Computed values

We ran AMSET without the carriers' screening of phonons (r2SCAN's bands fitted to HSE06's, with spin-orbit coupling) on λ-LaBO₃ and found that its share of polar phonons in the pure crystal's scattering of electrons at 600 K is 95 %, its ratio of the best axis's peak power factor with electrons at 600 K by AMSET to the worst axis's at that doping is 8.7, its peak power factor with electrons at 600 K by AMSET along the best axis is 3.3 μW/(cm K²), its conductivity with 10¹⁹ electrons per cm³ at 600 K by AMSET is 1 S/cm and its mobility with 10¹⁹ electrons per cm³ at 600 K by AMSET is 0.0 cm²/(V s). We ran phonons alone in r2SCAN, at 300 K on Hf₃BN₂ (space group Cmcm, #63) and found that its mean free path of electrons at 300 K in r2SCAN is 6.6 nm. We ran hybrid DFT (HSE06) on Ba2GeSe2S2 (space group Ama2) (carriers: holes) and found that its hole mass in HSE06, in the lightest direction is 0.64 mₑ, its hole mass in HSE06, in the heaviest direction is 1.87 mₑ, its assured density-of-states mass of the holes in HSE06 is 0.95 mₑ, its complexity factor of the holes in HSE06 is 0.9, its assured complexity factor of the holes in HSE06 is 0.9 and its least vertical distance from the holes' band to the next, near its edge, in HSE06 is 0.02 eV. We ran DFT (r2SCAN) on SmPdZn (space group P6̄2m, #189) and found that its volume is 20.2 Å³ per atom. We ran AMSET without the carriers' screening of phonons (r2SCAN's bands fitted to HSE06's, with spin-orbit coupling) on CaCu₂O₄ (space group I4₁/a, #88) and found that its share of polar phonons in the pure crystal's scattering of electrons at 600 K is 96 %, its ratio of the best axis's peak power factor with electrons at 600 K by AMSET to the worst axis's at that doping is 1.1, its peak power factor with electrons at 600 K by AMSET along the best axis is 8.5 μW/(cm K²), its conductivity with 10¹⁹ electrons per cm³ at 600 K by AMSET is 9 S/cm and its mobility with 10¹⁹ electrons per cm³ at 600 K by AMSET is 6 cm²/(V s). We ran DFT (r2SCAN) on Nd₄Cd₃ (space group R3̄, #148) (remark: 4f moments left out) and found that its largest atomic moment is 0.45 μB, its magnetisation is 0.11 T and its size of the spin polarisation at Fermi level is 23 %. When the (112̄2) Ta₅N₆ surface (space group P6₃/mcm, #193) is calculated with DFT (r2SCAN), the work function is 4.11 eV. When GdCuO₃ (space group R3̄c, #167) is calculated with r2SCAN+U, the volume is 10.9 Å³ per atom. We ran r2SCAN+U on Zn₄CoO₅ (space group P3m1, #156) and found that its bulk modulus is 149 GPa. We ran hybrid DFT (HSE06) on Rb₂Te₂ (space group P6̄2m, #189) and found that its theoretical band gap is 1.20 eV. We ran r2SCAN+D4 on Bi₃AsS₃ (space group P2₁/m, #11) and found that its volume is 27.3 Å³ per atom. When Hf₂SnSb₃ (space group P2₁/m, #11) is calculated with r2SCAN+rVV10, with independent particles, the film's extinction coefficient k at 193 nm is 2.68 and the film's refractive index n at 193 nm is 1.21.